First-principles data

Task: estimate the ωB97X-D3(BJ) result for the transition state for conversion of BBr2OH and H2O into BBr(OH)2 and HBr by homogeneous vapor-phase protonolysis (singlet path).
Answer: breaking B–Br bond length 2.54 Å, Mayer bond order (MBO) of the B–Br bond being broken 0.50, breaking H–O bond length 1.13 Å, Mayer bond order (MBO) of the H–O bond being broken 0.55, incipient B–O bond distance 1.50 Å and forming-bond B-O Mayer BO 0.96